Simulation summary

revTPSS run on Mo3S4SeTe (space group Cm, #8) (remark: doubtful: it includes the strain energy of another functional's geometry) finished: enthalpy of formation = -0.76 eV atom⁻¹
HSE06 run on Sc3AuGa3Si2 (space group P-62m, #189) (remark: doubtful: it includes the strain energy of another functional's geometry) finished: enthalpy of formation = -0.65 eV atom⁻¹
r2SCAN run on BaMg2Sb2 (space group P-3m1) finished: enthalpy of formation = -0.96 eV atom⁻¹
PBEsol run on Rb2TeBr3Cl3 (space group Cm) finished: enthalpy of formation = -1.27 eV atom⁻¹
MS2 run on In2Al3As3P2 (space group Imm2) (remark: doubtful: it includes the strain energy of another functional's geometry) finished: enthalpy of formation = -0.46 eV atom⁻¹
LDA run on Cu2HgIn2Se5 (space group Cm) (remark: doubtful: it includes the strain energy of another functional's geometry) finished: enthalpy of formation = -0.35 eV atom⁻¹
r2SCAN run on Ca2AgAuO4 (space group C2/m, #12) finished: enthalpy of formation = -1.75 eV atom⁻¹
LDA run on K2YBiS4 (space group P2/m, #10) finished: enthalpy of formation = -1.60 eV atom⁻¹
r2SCAN run on SrPt2Au3 (space group P6/mmm, #191) finished: enthalpy of formation = -0.48 eV atom⁻¹
r2SCAN run on Al5P4Sb (space group I-4m2) finished: enthalpy of formation = -0.61 eV atom⁻¹
r2SCAN run on Cs2K2NaLi3Te4 (space group Fmm2, #42) finished: enthalpy of formation = -1.23 eV atom⁻¹
r2SCAN+rVV10 run on SnGe3Si (space group Imm2) finished: enthalpy of formation = 0.06 eV atom⁻¹
LDA run on MgGa2SnN4 (space group I-42m, #121) finished: enthalpy of formation = -0.81 eV atom⁻¹
PET-MAD-S 1.6 (machine-learned potential) run on ordered In0.5Ga0.5N (space group P2/m, #10) finished: enthalpy of formation = 0.00 eV atom⁻¹
PBEsol run on MnAu5 (space group Cmmm, #65) finished: enthalpy of formation = -0.02 eV atom⁻¹
MS1 run on ordered CdBr0.25Cl1.75 (space group Pm, #6) (remark: doubtful: it includes the strain energy of another functional's geometry) finished: enthalpy of formation = -1.09 eV atom⁻¹